Within r2SCAN on r2SCAN+rVV10 geometries, intact adsorbed NF3 on monoclinic HfO2(001) after fluorination, with 7.6 F atoms/nm² in bridge sites (areal coverage of 0.95 per square nanometer) (remark: one of several forms of this termination; the surface is metastable, as it has a lower form; at best metastable, as a reacted form is lower) is found to have an adsorbate-induced vacuum level shift relative to the adsorbate-free surface of -0.27 eV.